First-principles data

| Compound | Symmetry | Case | expt. | Theory | Remark | Result |
|---|---|---|---|---|---|---|
| BaAuGa2 | - | film, in (001) orientation,, about 14 Å thick (on the ordered crystal's own axes), with Al for the outermost Ga | - | PBEsol | - | density of states within about 0.2 eV of the Fermi energy 0.579 states/eV per atom |
| Cu3Au-type MgPt3 | - | neutral platinum vacancy, 32-atom cell | - | r2SCAN | - | density of states within about 0.4 eV of the Fermi energy 0.738 states/eV per atom |
| NbTi2Sn2S10 | C2/m, #12 | - | - | r²SCAN+D3(BJ) | - | density of states within about 0.4 eV of the Fermi energy 0.222 states/eV per atom |
| Rh2Ga5 | P-1, #2 | neutral interstitial boron, 28-atom cell | - | PBEsol | - | density of states within about 0.4 eV of the Fermi energy 0.276 states/eV per atom |
| Ba4SrCa3 | P4/mmm, #123 | neutral native strontium interstitial, 32-atom cell | - | r2SCAN | - | density of states within about 0.4 eV of the Fermi energy 1.457 states/eV per atom |
| (100) CsAgBr2 surface | P4/nmm, #129 | 10.4 Å film | - | r2SCAN | - | E_surf 0.2 J m-2 |
| In4SSe2Te3 | Cm, #8 | substitutional bromine on the tellurium site (site 1 of 3), 1 in 9 | - | LDA | doubtful: it includes the strain energy of another functional's geometry | energy of substitution -1.6 eV |
| ZrCoGe | Pnma | (001) surface, 3.6 Å film | - | PBEsol | - | density of states within about 0.2 eV of the Fermi energy 0.953 states/eV per atom |
| Hf3Co2NiSi3 | P3m1, #156 | - | - | HSE06 | - | density of states within about 0.2 eV of the Fermi energy 0.171 states/eV per atom |
| (10-10) Cu3Sn surface | P63/mmc, #194 | 4.8 Å film | bulk Cu3Sn (phase not stated): band gap 0 eV (a metal, no gap) | HSE06 | - | calculated Eg 0.0 eV |
| (11-20) Al4PAsSb2 surface | P3m1, #156 | 8.3 Å film | - | PBEsol | - | E_surf 0.6 J m-2 |
| Pt2MgGa2 | Cm, #8 | - | - | HSE06 | - | mean atomic volume 17 Å^3/atom |
| TiAlTa2C4 | P2/m | neutral Ti-on-Al antisite, 32-atom cell, from the pure elements | - | r²SCAN-L | doubtful: it includes the strain energy of another functional's geometry | ΔEf -2.7 eV |
| (10-11) Pt2Sn3 surface | R-3c, #167 | 11.1 Å film | - | r²SCAN+SOC | - | E_vac − EF 4.4 eV |
| Y5NiAu4 | P4/mmm, #123 | - | - | r²SCAN+rVV10 | - | mean atomic volume 22 Å^3/atom |
| Ba2PI | R-3m, #166 | - | - | HSE06 | - | average electron effective mass 0.47 m_0 |
| TiVC | I41md | - | - | PBEsol | - | ΔEf -0.6 eV per atom |
| Sr2MgIn2 | P4/mbm | (100) surface, 11.9 Å film | - | r2SCAN | - | calculated Eg 0.0 eV |
| (11-20) V4ZnC2S surface | P-6m2, #187 | 4.5 Å film | - | HSE06 | - | calculated Eg 0.0 eV |
| Sr6Si2SO | C2/m | - | - | MACE-MPA-0 (machine-learned potential) | - | K0 36 GPa |
| Mg2PbSiP4 | I-4 | - | - | LDA | - | mean atomic volume 23 Å^3/atom |
| Y2Co2In | C2/c, #15 | - | - | PBEsol+DMFT | - | maximum long-time d-shell magnetic moment in the paramagnetic phase 0.296 μB; largest instantaneous d-electron local moment 1.475 μB; effective mass enhancement 1.404 |
| SrVSbO6 | Cm, #8 | - | - | PET-OMAD-S+D3(BJ) (machine-learned potential) | doubtful: the cell and its end members may not have kept one structure | excess enthalpy over a mechanical mixture of C2/m SrV2O6 and C2/m SrSb2O6 36.06 meV atom⁻¹ |
| LaNi2Ga | P63/mmc, #194 | - | - | HSEsol | - | density of states within about 0.2 eV of the Fermi energy 0.570 states/eV per atom |
| InGaZnO4 | R3m | Cd substituting for In, 1 in 4 | undoped InGaZnO4 (phase not stated): band gap 3.4 eV | AM05 | - | calculated largest gap near EF 1.345 eV; calculated energy gap between occupied and unoccupied states 0.000 eV |
| (11-20) KAsF6 surface | R-3m, #166 | 15.0 Å film | - | PBEsol | - | E_surf 0.1 J m-2 |
| YRh3P | I4mm, #107 | neutral rhodium vacancy (12-fold site), 25-atom cell | - | r²SCAN+rVV10+SOC | doubtful: the average over energy may be far from the value at the Fermi level itself, and can even change the other way | density of states within about 0.4 eV of the Fermi energy 0.535 states/eV per atom |
| alpha′-CoFe | - | substitutional germanium on the iron site, 1 in 16 | - | PBEsol | - | energy of substitution -0.6 eV |
| (001) MgScPt surface | Pnma, #62 | 4.1 Å film | - | HSE06 | - | calculated Eg 0.0 eV |
| In5GaAs4Sb2 | Pmm2 | neutral In vacancy (site 1 of 5), 24-atom cell | - | optPBE-vdW | doubtful | net spin magnetic moment per cell 0.457 μB; largest on-site spin moment 0.037 μB |
| CrCoAl5 | P4/mmm, #123 | neutral cobalt vacancy, 28-atom cell, from the pure elements | - | PBEsol | - | ΔEf 1.7 eV |
| Cu3Si | Pmmn | Ag substituting for Cu (site 1 of 2), 1 in 24 | - | r2SCAN | - | energy of substitution 0.9 eV |